Task: estimate the r²SCAN result for an O vacancy near the HfO$_2$/SiO$_2$/Si$_{0.75}$Ge$_{0.25}$(001) interface (Si$_{0.75}$Ge$_{0.25}$ strained to Si) (1.3 Å into the amorphous SiO2 from interface 1, the upper (001) face of Si0.75Ge0.25 against SiO2) (remark: one site in one model; shallow levels aren't counted).
Answer: stable charge state q for E$_F$ anywhere in the Si$_{0.75}$Ge$_{0.25}$ band gap 0.00 e

Task: estimate the TASK result for C on Si's site near the interface of pseudomorphic Si0.75Ge0.25 on Si(001) (3.4 Å into the Si from interface 1) (remark: one site in one model; shallow levels aren't counted).
Answer: stable charge state q for E$_F$ anywhere in the Si$_{0.75}$Ge$_{0.25}$ band gap 0.00 e

Q: What does HISS give for an O vacancy near the SiO$_2$/Si$_{0.75}$Ge$_{0.25}$(001) interface, with Si$_{0.75}$Ge$_{0.25}$ strained to Si (0.4 Å into the amorphous SiO2 from interface 1) (remark: one site in one model; shallow levels aren't counted)?
A: The stable charge state q for E$_F$ anywhere in the Si$_{0.75}$Ge$_{0.25}$ band gap is 0.00 e.